First-principles data

amorphous InGaZnO4 (a-InGaZnO4), Ga atom (bonded to 4 O; 3.21 Å from the defect) at interstitial H (charge -1; as H on metal; nearest metals In at 1.8 Å, In at 1.9 Å, Ga at 3.1 Å, Ga at 3.2 Å and Zn at 3.4 Å) | LAK on r2SCAN geometries (remark: such values missed their lab check; a learned potential made the glass; usually not the lowest form at this charge; includes a lasting rearrangement of the glass) | ⁷¹Ga quadrupolar coupling constant C_Q: 13.0 MHz